We ran WC on the (010) surface of SnGeSi4 [Imm2] (12.0 Å film, hydrogen-capped) and found that its ionization potential is 4.10 eV. When an ordered Sn$_{0.25}$Si$_{0.75}$(11$\bar{2}$0) slab [P3m1] (H-capped slab of thickness 4.0 Å) is calculated with r²SCAN, the ionization potential is 5.66 eV. When a sheet of HfNBr (hafnium nitride bromide) [Pmmn] (2 layers thick) is calculated with optB88-vdW, the ionization potential is 6.17 eV. We ran WC on an alpha-gallium oxide(0001) slab [R$\bar{3}$c] (9.0 Å thick layer) and found that its ionization potential is 6.97 eV. When a sheet of ordered MoTe$_{1.5}$S$_{0.5}$ [Cm] (1 layer thick) is calculated with vdW-DF-C09 (remark: doubtful), the ionization potential is 5.33 eV. When the (010) surface of AgPS3 [C2/m] (6.7 Å film) is calculated with GGA-PBEsol, the ionization potential is 5.75 eV. When a wurtzite gallium phosphide(11$\bar{2}$0) slab [P6$_3$mc] (3.8 Å thick layer) is calculated with DFT-LDA, the ionization potential is 5.99 eV. Experimentally, GaP (F-43m) has an ionisation energy of 5.86 eV. When a sheet of AgBiOCl$_2$ [Cmcm] (1 layer thick) is calculated with rev-vdW-DF2, the ionization potential is 4.96 eV. We ran DFT-LDA on a monoclinic InGaO$_3$(1 0 0) slab (19.1 Å thick layer) and found that its ionization potential is 7.02 eV. When a sheet of IrBr$_3$ (iridium(III) bromide) [C2/m] (2 layers thick) is calculated with r2SCAN+rVV10, the ionization potential is 5.97 eV. We ran PBE+D3 on an ordered Ga$_{0.5}$Al$_{0.5}$N(0 1 0) slab [Cm] (4.7 Å thick layer) and found that its ionization potential is 5.46 eV. We ran DFT-LDA on an AlBN$_2$(11$\bar{2}$0) slab [P3m1] (10.0 Å thick layer) and found that its ionization potential is 5.34 eV.